Simulation summary

PET-OMat-S+D3(BJ) (machine-learned potential) run on InGa2Te3, two-dimensional (2D) nanosheet (remark: doubtful: the cell and its end members may not have kept one structure) finished: enthalpy of mixing from the two-dimensional end members GaTe and InTe of the same structure type = 5.803 meV atom⁻¹
DFT-PBEsol run on InGaTe2, sheet (remark: doubtful: the cell and its end members may not have kept one structure) finished: enthalpy of mixing from the two-dimensional end members GaTe and InTe of the same structure type = 5.414 meV atom⁻¹